DFT results

With HSE06 ΔSCF on r²SCAN+rVV10 geometries, we obtain for an Al atom (bonded to O and 2 C, and to Si of the surface) of intact adsorbed AlMe2(OiPr) on adsorbate-free Si(100) with buckled Si-Si dimers in a p(2×2) arrangement (surface coverage 0.85 nm⁻²) (remark: its lab check passed, but had no case like this; its calibration, in a metal, may not carry over; at best metastable, as a reacted form is lower) an Al 2p3/2 core-level binding energy (CLBE, from the surface's pre-adsorption vacuum level, aligned to one measured peak) of 77.74 eV. Calculations on a C atom (in CH3AlCl; bonded to 3 H and Al) of the adsorbed product of the step N-H* + AlMe2Cl → N-AlMeCl* + CH4 on AlN(10-10) with one NH2 adsorbed at each top-layer Al site and one H at each top-layer N site (surface coverage 1.08 nm⁻²) with r²SCAN ΔSCF on r²SCAN+rVV10 geometries (remark: its lab check passed, but had no case like this; the product may have lower forms) yield a C 1s core-level binding energy (CLBE, from the surface's pre-adsorption vacuum level, aligned to one measured peak) of 287.86 eV. With r²SCAN+rVV10 on r²SCAN geometries, we obtain for Fe_i in amorphous SiO2 (Fermi level in the centre of the gap) (remark: not checked against measurements; a learned potential made the glass) a minimum-energy charge state q of 1 e. With ωB97M-V/SMD//B3LYP-D4, we obtain for the aqueous cleavage of the Hf-N bond of Hf(NH2)3-NHHf(NH2)3 (a cluster model of a nitrogen-rich nitride of Hf) by HF with H3O⁺ (microsolvated by 3 additional H2O, c(preassociated etchant) = 1 mol/L, entering ligand first adds to the metal center) (remark: this method missed its lab check; the metal has fewer neighbors than in many solids, so may react far more easily than its film; the metal may hold too few waters; ωB97M-V's barriers on metals are below measured ones; forms with a further bridge, which can be much lower, were left out) a ΔG‡ at 25 °C (maximum rise in G from the reactants or any prior minimum) of 44.1 kJ mol⁻¹ and a log₁₀(k_TST/s⁻¹) per bond (25 °C, [preassociated etchant] = 1 M) of 5.1. With harmonic transition-state theory on optB88-vdW//rev-vdW-DF2, we obtain for the reaction Sc(CH3)Cp2* → ScCp2* + CH3* on Al/Sc-terminated Al3Sc(111) (remark: the same calculation in rev-vdW-DF2 missed its lab check on barriers; the barrier may be far too high, as the path may not begin at the reactant's lowest pose; the saddle is mainly another motion than the bond's breaking) a log10 k_fwd (s⁻¹) at 200 °C of 5.7, a log10 k_fwd (s⁻¹) at 300 °C of 7.0, a log10 k_fwd (s⁻¹) at 400 °C of 7.9 and a log10 of the backward rate constant in site⁻¹ s⁻¹ at 300 °C and unit coverages of 5.0. Calculations on an F atom (bonded to Zr; one of 4 alike) of intact adsorbed ZrF4 on α-cristobalite SiO2(101) with 4.9 Q³ silanols/nm² (surface coverage 0.61 nm⁻²) with r²SCAN+rVV10 yield a length of the F–Zr bond of 1.91 Å and a height along the surface normal, measured from the adsorbate-free slab's topmost heavy atom of 2.7 Å. With RPBE//rev-vdW-DF2, we obtain for the bond-breaking step that turns adsorbed CoH(PF3)2 into adsorbed Co(PF3)2 plus hydrogen adatom on Co/Si-terminated CoSi(100) (remark: this method puts whole depositions too far uphill; a bond is so stretched that an adsorbate may be little more than its pieces) a reaction energy at infinite separation of the adsorbed species of 0.08 eV. With vdW-DF2, we obtain for Si(nPr)(OMe)3 adsorbed on bare TiN(100) (adsorbed as the whole molecule, 0.56 per square nanometre) (remark: the same calculation in r2SCAN+rVV10 missed its lab check) an adsorption energy (negative if bound) of -1.45 eV.